Simulation summary

PdAu3N (Pm-3m) was studied in r2SCAN+rVV10, where its E$_{form}$ equals 0.60 eV atom⁻¹.